Calculated properties

Crystal	System	Theory	Remark	Result
In substituting for Si at the Si(111)/SiO$_2$ interface (abrupt model)	1.95×10¹⁴ per cm²	r2SCAN meta-GGA	energies inside the insulator are largely the cost of charging the slab; an idealized interface; this method failed its lab check	energy with respect to the main interfacial site when replacing Si in the silicon interior 0.43 eV; energy for Si-site substitution in the sixth atomic plane of Si with respect to the main interfacial site 0.34 eV; energy for Si-site substitution in the third atomic layer of Si with respect to the main interfacial site 0.00 eV; relative energy (Si site in the 2nd Si atomic layer vs. main interface site) 0.21 eV; total energy with the impurity replacing Si in the first atomic layer of Si minus that with it at the main interface site 0.65 eV; energy change on moving the impurity from the main interface site to the Si site in the bulk of SiO$_2$ 5.97 eV
type-A NiSi$_2$(111)/Si(111) contact with Pt dopant on the interfacial Ni site	1.95×10¹⁴ per cm²	HSE06 hybrid DFT	an idealized interface; the same calculation in r2SCAN failed its lab check	energy for Ni-site substitution in the second NiSi$_2$ atomic layer with respect to the main interfacial site 0.00 eV; energy change on moving the impurity from the main interface site to the Ni site in the bulk of NiSi$_2$ 0.12 eV